{"compound": "α-cristobalite SiO2(101) with 4.9 single silanols per nm²", "system": "band of the O-H stretch of OH bonded to Hf (the 3rd highest in wavenumber of 3 such; one mode per cell) at the reacting site before the step Hf-O-H* + SiMe3(NMe2) → Hf-O-SiMe3* + HNMe2 (earlier: HfCl4 binds at O-H and loses Cl as HCl, then H2O replaces the grafted group's Cl with OH, releasing HCl (three times)), 1.6 nm² cell", "method": "DFT (PBEsol)", "remark": "not checked against measurements", "infrared intensity (per cell, field normal to the surface) [km/mol]": 25}
{"compound": "clean, 2×1-reconstructed (001) face of silicon", "system": "band of the antisymmetric Ge-H stretch of GeH2 bonded to Ge (one mode per cell) at the reacting site after the step Ge2H6(g) → Ge2H5* + H* (at neighbouring atoms of two dimers in one row (bare Si and bare Ge)), slab model with a cell area of 2.4 nm²", "method": "rev-vdW-DF2", "remark": "not checked against measurements; the product may have lower forms", "infrared intensity (per cell, field normal to the surface) [km/mol]": 0.3}